1. monoclinic HfO2 (P2_1/c, monoclinic), substitutional F impurity at the O site complexed with a substitutional Nb impurity at the Hf site, charge -1, spin 1/2, on the O site with 3 Hf at a mean 2.08 Å, about C1 symmetry, nucleus: Nb with 6 O at 2.10 to 2.28 Å and 1 F at 2.24 Å, part of the defect and with the most spin: r²SCAN on HSE06 geometries (remark: transition-metal guests' couplings missed their lab check; this charge is never the stable one; much of the isotropic part may be the PAW potential's error; the PAW potential put a test molecule's isotropic part far off; the orbital term is left out, and may be large; in a test radical the isotropic part was over 25% off the all-electron value) isotropic ⁹³Nb hyperfine coupling a -393 MHz